Computed values

Tricarbonyl(trimethylenemethane)ruthenium adsorbed on a full inhibitor layer of butyltrihydroxysilane (bound by Si(nBu)(OH)3 → SiC4H11O3* + H*; 2.8 per nm²) on methylated amorphous SiO2 (a model of SiOCH), with 2.8 Si-CH3 and 1.4 OH per nm² (1.45 nm² cell, gas at 10 Pa) was studied in transition-state theory on r²SCAN+rVV10 (remark: not checked against measurements; one patch of a glass that a learned potential made; the slab may have a lower form; with estimated vibrations), where its log10 of the fractional coverage of physisorbed or chemisorbed intact molecules in equilibrium with the gas at 250 °C, not counting reactions equals -8.5.
Within transition-state theory on ωB97M-V//r²SCAN+rVV10, (dimethylamino)dimethyl(3,3,3-trifluoropropyl)silane adsorbed on amorphous Si$_3$N$_4$ with surface densities of 4.3 NH$_2$ and 4.3 NH per nm² (at a gas pressure of 10 Pa, in a 1.16 nm² simulation cell) (remark: not checked against measurements; one patch of a glass that a learned potential made; the slab has a lower form) is found to have a log10 of the fractional coverage of physisorbed or chemisorbed intact molecules in equilibrium with the gas at 250 °C, not counting reactions of -6.3.
Tetrakis(tert-butoxo)hafnium adsorbed on a full inhibitor layer of aniline (bound by aniline → C6H6N* + ½ H2; 1.9 per nm²) on clean Ru(0001) (at a gas pressure of 10 Pa, in a 1.57 nm² simulation cell) was studied in transition-state theory on r²SCAN+rVV10 (remark: not checked against measurements; with estimated vibrations), where its log10 of the fractional coverage of physisorbed or chemisorbed intact molecules in equilibrium with the gas at 250 °C, not counting reactions equals -4.5.
Bis(tert-butylimido)bis(dimethylamido)molybdenum adsorbed on a full inhibitor layer of aniline (bound by aniline → C6H6N* + ½ H2; 2.0 per nm²), less one molecule per cell, on clean W(110) (at a gas pressure of 10 Pa, in a 1.48 nm² simulation cell) was studied in transition-state theory on optB88-vdW//r²SCAN+rVV10 (remark: not checked against measurements; with estimated vibrations), where its log10 of the fractional coverage of physisorbed or chemisorbed intact molecules in equilibrium with the gas at 250 °C, not counting reactions equals 0.0.